First-principles data

## orthorhombic HfO₂ (Pca2₁), defect pair of C incorporated on the O sublattice and Sc incorporated on the Hf sublattice, charge 0, spin 1/2, on the O site with 3 Hf at a mean 2.10 Å, about C1 symmetry, nucleus: Hf with 7 O at 2.03 to 2.25 Å, 4.64 Å from the atom with the most spin
HSE06 results
remark: this charge is never the stable one; the electron may be partly the host's own
spin density integrated over the atom's Voronoi cell: 0.003 electrons
Nd↑ − Nd↓ in the atom's PAW sphere: 0.003 electrons

## rutile SnO2 (P42/mnm), Ta on Sn's site next to a vacancy of Sn, charge -2, spin 1/2, about C1 symmetry, nucleus: Sn with 6 O at 1.93 to 2.12 Å, 2.1 Å from the atom with the most spin
DD-PBE0 on HSE06 geometries results
spin density integrated over the atom's Voronoi cell: -0.005 electrons

## wurtzite GaN (P63mc), Mn on Ga's site next to P on N's site, charge +1, spin 3/2, about Cs symmetry, nucleus: Ga with 4 N at 1.92 to 1.98 Å, 2.89 Å from the atom with the most spin, mean of 2 alike
r2SCAN on HSE06 geometries results
spin density integrated over the atom's Voronoi cell: 0.006 electrons

## 4H-SiC, defect pair of Sc incorporated on the Si sublattice and O at an interstitial site, 4H polytype, charge 0, spin 1/2, on the quasi-cubic site of Si, about Cs symmetry, nucleus: Sc with 1 O at 2.03 Å and 5 C at 2.08 to 2.77 Å, part of the defect, 2.42 Å from the atom with the most spin
HSE06 results
spin density integrated over the atom's Voronoi cell: 0.071 electrons
local s-channel spin population (PAW-sphere projection): -0.001 electrons
p-orbital spin population in the atom's PAW sphere: 0.004 electrons
Nd↑ − Nd↓ in the atom's PAW sphere: 0.067 electrons